Calculated properties

Ge₃Si₂C₃ (space group P3m1, #156), V_Ge⁰ center (site 2 of 3), 32-site supercell by GFN1-xTB (tight binding) -> density of electronic states g(E) within roughly 0.4 eV on either side of the Fermi level 0.175 states/eV per atom
rubidium palladium silver fluoride (Rb₂PdAgF₆) (space group I4/mmm, #139), V_Rb⁰ center, 30-site supercell by PBE -> density of electronic states g(E) within roughly 0.4 eV on either side of the Fermi level 0.246 states/eV per atom
zirconium vanadium nitride (Zr₂VN₃) (space group P3̄m1, #164), Sn_Zr center, with 25% tin by PBEsol (remark: doubtful) -> density of electronic states g(E) within roughly 0.4 eV on either side of the Fermi level 0.393 states/eV per atom
Sn₂SiGe₃ (space group P3m1, #156) by PBEsol -> density of electronic states g(E) within roughly 0.4 eV on either side of the Fermi level 0.072 states/eV per atom
Co2NiSi6 (space group P-3m1) by r²SCAN -> density of electronic states g(E) within roughly 0.4 eV on either side of the Fermi level 0.221 states/eV per atom
ordered Al₀.₅Ga₀.₅As (space group P4/mmm, #123) by PBE -> density of electronic states g(E) within roughly 0.4 eV on either side of the Fermi level 0.441 states/eV per atom
ordered TiTa₀.₅Nb₀.₅C₂ (space group P2/m, #10), V_Nb⁰ center, 32-site supercell by PBE -> density of electronic states g(E) within roughly 0.4 eV on either side of the Fermi level 0.281 states/eV per atom
Ga₃AsSb₂ (space group P3m1, #156) by rVV10 (remark: doubtful) -> density of electronic states g(E) within roughly 0.4 eV on either side of the Fermi level 0.067 states/eV per atom
Pd₁₂ZrGe₂Si₃ (space group P6̄, #174) by r2SCAN+rVV10 -> density of electronic states g(E) within roughly 0.4 eV on either side of the Fermi level 0.219 states/eV per atom
niobium titanium oxide (NbTiO₄) (space group P4/mmm, #123) by PBEsol (remark: doubtful) -> density of electronic states g(E) within roughly 0.4 eV on either side of the Fermi level 0.570 states/eV per atom, spin polarisation in the vicinity of the Fermi level 76.93 %
zirconium telluride (ZrTe₂) (space group P3̄m1, #164), Br_Te center, biaxial ε∥ = -0.75% on (0001), 25% Br by r²SCAN -> density of electronic states g(E) within roughly 0.4 eV on either side of the Fermi level 0.442 states/eV per atom
Fe₅Co₄Pd intermetallic (space group P4/mmm, #123), Ru_Co center (8-fold site), with 12.5% ruthenium by SCAN -> density of electronic states g(E) within roughly 0.4 eV on either side of the Fermi level 0.578 states/eV per atom, spin polarisation in the vicinity of the Fermi level -49.87 %, total spin magnetic moment of the cell 44.9 μB, largest local magnetic moment (spin contribution) 3.134 μB
Fe2Co4InAl (space group R-3m) by PBEsol (remark: doubtful: the average over energy may be far from the value at the Fermi level itself, and can even change the other way) -> density of electronic states g(E) within roughly 0.4 eV on either side of the Fermi level 0.515 states/eV per atom, spin polarisation in the vicinity of the Fermi level -13.91 %
hP12-WB2 (space group P63/mmc) by PW91 (remark: doubtful: the average over energy may be far from the value at the Fermi level itself, and can even change the other way) -> density of electronic states g(E) within roughly 0.4 eV on either side of the Fermi level 0.278 states/eV per atom
Mg₂Sc intermetallic (space group P6₃/mmc, #194) by LAK -> density of electronic states g(E) within roughly 0.4 eV on either side of the Fermi level 0.914 states/eV per atom
Be₄ReGa intermetallic (space group F4̄3m, #216) by PBEsol -> density of electronic states g(E) within roughly 0.4 eV on either side of the Fermi level 0.477 states/eV per atom
Ga₃AlN₃As (space group P3m1, #156), O_N center (site 3 of 3), 1 in every 12 substituted by SCAN -> density of electronic states g(E) within roughly 0.4 eV on either side of the Fermi level 0.121 states/eV per atom
RuCuAl intermetallic (space group Fmmm, #69) by r2SCAN+SOC -> density of electronic states g(E) within roughly 0.4 eV on either side of the Fermi level 0.560 states/eV per atom
Fe3NiB4 (space group Pmn21) by revPBE -> density of electronic states g(E) within roughly 0.4 eV on either side of the Fermi level 0.634 states/eV per atom, spin polarisation in the vicinity of the Fermi level -51.47 %, largest local magnetic moment (spin contribution) 1.198 μB
NbMo₃S₅Se₃ (space group P3m1, #156), V_Se⁰ center (site 1 of 3), 36-site supercell by PBE+D3(BJ) -> density of electronic states g(E) within roughly 0.4 eV on either side of the Fermi level 0.247 states/eV per atom
Au3In (space group Fmmm) by PBE -> density of electronic states g(E) within roughly 0.4 eV on either side of the Fermi level 0.269 states/eV per atom
ZrNbC2 (space group R-3m), neutral Nb-on-Zr antisite, 28-atom cell by PBEsol -> density of electronic states g(E) within roughly 0.4 eV on either side of the Fermi level 0.316 states/eV per atom
hafnium tantalum carbide (HfTa₄C₅) (space group R3̄m, #166) by optB86b-vdW -> density of electronic states g(E) within roughly 0.4 eV on either side of the Fermi level 0.287 states/eV per atom
ordered Al₀.₇₅In₀.₂₅ (space group R3̄m, #166), (111) biaxial strain, ε∥ = -1.5% by r²SCAN (remark: doubtful) -> density of electronic states g(E) within roughly 0.4 eV on either side of the Fermi level 0.402 states/eV per atom
TaNbS4, sheet by PBEsol -> density of electronic states g(E) within roughly 0.4 eV on either side of the Fermi level 0.485 states/eV per atom
Zr₅SiSb₃ (space group P6₃/mcm, #193), Sn_Sb center, with 8.33% tin by PBE -> density of electronic states g(E) within roughly 0.4 eV on either side of the Fermi level 0.432 states/eV per atom
TiW₇ intermetallic (space group Cmmm, #65) by PBEsol -> density of electronic states g(E) within roughly 0.4 eV on either side of the Fermi level 0.587 states/eV per atom
ordered Pt₅InAs₀.₅P₀.₅ (space group Pmmm, #47), Ga_Pt center (site 5 of 5), with 10% gallium by LDA -> density of electronic states g(E) within roughly 0.4 eV on either side of the Fermi level 0.333 states/eV per atom
D022 VAl₃, Si_Al center (site 2 of 2), 1 in every 27 substituted by LAK -> density of electronic states g(E) within roughly 0.4 eV on either side of the Fermi level 0.189 states/eV per atom
InCu3O2 (space group R-3m), neutral O interstitial, 24-atom cell by PBEsol -> density of electronic states g(E) within roughly 0.4 eV on either side of the Fermi level 0.241 states/eV per atom
A15 Nb₃Al (space group Pm3̄n, #223), W_Nb center, 1 in every 24 substituted by PBEsol -> density of electronic states g(E) within roughly 0.4 eV on either side of the Fermi level 1.223 states/eV per atom
NiAgCu₂Al₂ intermetallic (space group P4mm, #99), Au_Ni center, 1 in every 4 substituted by PBE -> density of electronic states g(E) within roughly 0.4 eV on either side of the Fermi level 0.291 states/eV per atom